Computed values

Compound & Symmetry & Case & Method & Remark & Result \\
\hline
In$_{3}$Ga$_{4}$P$_{7}$ & R3m & (0001) in-plane biaxial strain of -3% & PET-OMat-S (machine-learned potential) & - & strain energy 20.22 meV/atom; half-trace of the in-plane stress tensor (compression negative) -4.841 GPa \\
Zn2GaAl3O8 & Cm & +1.6% biaxial strain in the (100) plane & SevenNet-0 (machine-learned potential) & - & strain energy 5.553 meV/atom; half-trace of the in-plane stress tensor (compression negative) 5.154 GPa \\
CrVS$_{4}$ & P2/m & -4.5% equibiaxial strain in (001), other strain components zero & PBE+D3(BJ) & doubtful & strain energy 39.72 meV/atom \\
KCdSb & P4/nmm & +1.5% uniaxial strain along [110], other dimensions held & AM05 & - & strain energy 0.687 meV/atom; σ$_{uniaxial}$ (tensile > 0) 0.600 GPa \\
CdZnS$_{2}$ & P6$_{3}$mc & (10$\bar{1}$0) in-plane biaxial strain of +2% & Stillinger-Weber (force field) & - & strain energy 7.586 meV/atom; half-trace of the in-plane stress tensor (compression negative) 2.603 GPa \\
WC-type MoP & - & -0.8% strain applied along the [0001] axis & PET-OMAD-S (machine-learned potential) & - & strain energy 0.717 meV/atom; σ$_{uniaxial}$ (tensile > 0) -2.072 GPa \\
ZnTe & P6422 & +2.25% biaxial strain in the (0001) plane & LDA & - & strain energy 7.056 meV/atom; half-trace of the in-plane stress tensor (compression negative) 1.986 GPa \\
YScGaN$_{3}$ & P3m1 & -3.6% equibiaxial strain in (0001), other strain components zero & PBEsol & - & strain energy 50.56 meV/atom; half-trace of the in-plane stress tensor (compression negative) -20.72 GPa \\
NiS & Fm$\bar{3}$m & (001) in-plane biaxial strain of +1% & WC & doubtful: it includes the strain energy of another functional's geometry & strain energy 1.581 meV/atom \\
NaNbO$_{3}$ & R3m & (0001) in-plane biaxial strain of +2.4% & r2SCAN & - & strain energy 11.66 meV/atom; half-trace of the in-plane stress tensor (compression negative) 6.199 GPa \\
BiOF & R-3m & -3.6% biaxial strain in the (0001) plane & SevenNet-l3i5 (machine-learned potential) & - & strain energy 18.09 meV/atom; half-trace of the in-plane stress tensor (compression negative) -5.044 GPa \\
alpha-Zr & - & shear strain of +3.38% between the [0001] and [1$\bar{1}$00] directions & CHGNet 0.3.0 (machine-learned potential) & - & strain energy 0.690 meV/atom; shearing stress (τ) 0.291 GPa \\
MgZnTe$_{2}$ & P$\bar{4}$m2 & (001) in-plane biaxial strain of +2% & PBEsol & - & strain energy 3.499 meV/atom; half-trace of the in-plane stress tensor (compression negative) 0.908 GPa \\
W$_{3}$MoSe$_{4}$Te$_{4}$ & Pmm2 & +3% equibiaxial strain in (010), other strain components zero & PET-OMat-S+D3(BJ) (machine-learned potential) & - & strain energy 21.98 meV/atom; half-trace of the in-plane stress tensor (compression negative) 4.997 GPa \\
NbP & I4$_{1}$md & (110) in-plane biaxial strain of -1% & PET-OMat-S (machine-learned potential) & - & strain energy 4.251 meV/atom; half-trace of the in-plane stress tensor (compression negative) -4.298 GPa \\
In$_{2}$NP & P3m1 & +1.6% strain applied along the [1$\bar{1}$00] axis & MACE-MPA-0 (machine-learned potential) & - & strain energy 1.428 meV/atom; σ$_{uniaxial}$ (tensile > 0) 1.399 GPa \\
MgZnAl4O8 & Cm & +1.5% biaxial strain in the (001) plane, other dimensions held & rigid-ion Morse (force field) & - & strain energy 5.877 meV/atom; half-trace of the in-plane stress tensor (compression negative) 6.306 GPa \\
LuSi$_{2}$NbO$_{8}$ & I$\bar{4}$m2 & (100) in-plane biaxial strain of +3.6% & MACE-MPA-0 (machine-learned potential) & - & strain energy 38.62 meV/atom; half-trace of the in-plane stress tensor (compression negative) 14.29 GPa \\
YSc2InN4 & P2/m & +1.5% biaxial strain in the (001) plane & PBEsol & - & strain energy 6.596 meV/atom; half-trace of the in-plane stress tensor (compression negative) 6.042 GPa \\
defect chalcopyrite HgAl$_{2}$Se$_{4}$ & - & (110) in-plane biaxial strain of +1.5% & MACE-MPA-0 (machine-learned potential) & - & strain energy 2.769 meV/atom; half-trace of the in-plane stress tensor (compression negative) 1.089 GPa \\
Nb$_{4}$C$_{3}$Si MAX phase & - & -1% strain applied along the [0001] axis & SevenNet-0 (machine-learned potential) & - & strain energy 0.679 meV/atom; σ$_{uniaxial}$ (tensile > 0) -1.741 GPa \\
In$_{6}$AlBN$_{2}$P$_{6}$ & Imm2 & ε = +2.25% along [010], all other strain components zero & PBE & - & strain energy 4.562 meV/atom; σ$_{uniaxial}$ (tensile > 0) 3.065 GPa \\
CsLaS$_{2}$ & R$\bar{3}$m & (0001) in-plane biaxial strain of +1% & PET-OMAD-S (machine-learned potential) & - & strain energy 1.289 meV/atom; half-trace of the in-plane stress tensor (compression negative) 0.669 GPa \\
PbAs$_{2}$S$_{4}$ & Pnma & +1.5% equibiaxial strain in (010), other strain components zero & PBE & - & strain energy 0.788 meV/atom; half-trace of the in-plane stress tensor (compression negative) 0.448 GPa \\